Simulation summary

Formula  Symmetry  Case  Method  ρ [g/cc]  Mean nearest-neighbour (NN) spacing [angstrom]  Lattice constant a [angstrom]  Cell length b [angstrom]  c lattice constant [angstrom]
ordered In0.625Ga0.375As  Pmm2  Pmm2 atomic arrangement with 54% mixed pairs  r²SCAN  5.464  2.533  4.198  8.401  11.91